Computed values

| Crystal | Symmetry | Case | Method | Remark | Result |
|---|---|---|---|---|---|
| adsorbed 1,3-C6H8 (cyclohexadiene) on Ru(101̄5) | - | chd: 1,3-cyclohexadiene | rev-vdW-DF2 | this method missed its lab check | energy of adsorption (negative = exothermic) -3.05 eV; formation energy referenced to gas-phase CH₄ and H₂ 3.50 eV |
| the reaction TiF4* + SiI3* → TiF3* + SiFI3* on Si-terminated C49-TiSi2(021) (axes a < c < b) | - | - | rev-vdW-DF2 | this method puts whole depositions too far uphill; the surface itself rearranges; an adsorbate has partly split | reaction energy with each species adsorbed separately 0.02 eV |
| Co(CH₂CHCH₂)(ad) + O(ad) → Co(ad) + CH₂CHCH₂O(ad) on Co(0001) | - | - | rev-vdW-DF2 | the saddle is only one stage's, and another may be higher; DFT didn't follow the whole path | Co-C bond length in the transition state (breaking bond) 1.97 Å; forming C-O bond distance at the TS 1.89 Å; magnitude of the imaginary vibrational wavenumber at the saddle point, slab kept rigid 425 cm-1; net Bader charge of the adsorbate at the transition state -0.89 e; ZPE correction to the forward barrier -0.01 eV |
| exchange reaction Ga(CH₃)₃(g) + BCl₃(g) → Ga(CH₃)₂Cl(g) + BCl₂CH₃(g) | - | - | transition-state theory with Eckart tunneling on CCSD(T)//ωB97X-D3(BJ) | not checked against measurements; its basis overbinds saddles with such heavy atoms, so the barrier is probably too low | log₁₀ of the rate coefficient in cm³ molecule⁻¹ s⁻¹ at 100 °C in the high-pressure limit -18.4; log₁₀ of the rate coefficient in cm³ molecule⁻¹ s⁻¹ at 200 °C in the high-pressure limit -17.5; log₁₀ of the rate coefficient in cm³ molecule⁻¹ s⁻¹ at 300 °C in the high-pressure limit -17.0; log₁₀ of the rate coefficient in cm³ molecule⁻¹ s⁻¹ at 400 °C in the high-pressure limit -16.5 |
| Pd₂Si | No. 189 | nitrogen in an interstitial position, p(NH₃) = p(H₂) = 1 bar, assuming no compound formation | RPBE on rescaled r2SCAN geometries | not checked against measurements | log10 of the equilibrium concentration of dissolved N in atoms per host atom at 100 °C -35.6; log10 of the equilibrium concentration of dissolved N in atoms per host atom at 400 °C -19.1; log10 of the equilibrium concentration of dissolved N in atoms per host atom at 800 °C -11.3 |
| Cl-terminated m-HfO₂(1̄11) (9.2 Cl nm⁻²) | - | reaction HfH3* + Cl* → Hf vacancy + HfH3Cl(g) at a top Hf atom (originally bonded to 4 O and 3 Cl), periodic surface cell, 1.31 nm² in area | r2SCAN+rVV10 | not checked against measurements; includes the strain of a crowded layer; may include a rearrangement of the surface | etch product desorption energy 5.68 eV |
| [Fe(C₆H₅O₂)(H₂O)₄]2+ in water | - | octahedral, sextet, ligand bound by 1 phenolic O and 1 phenolic OH, protonated at coordinated phenolic O; ligand, in any protonation state: catecholate | ωB97M-V/SMD//B3LYP-D4 with 12 explicit outer waters | a ligand is largely a radical, so the oxidation state is only formal | intrinsic atomic orbital charge summed over the explicit outer waters 0.63 e |
| the reaction CCHC(C)O* + O* → CCC(C)O* + OH* on Mo(110) | - | - | rev-vdW-DF2 | this method missed its lab check | reaction barrier referenced to the separately adsorbed reactants 2.09 eV |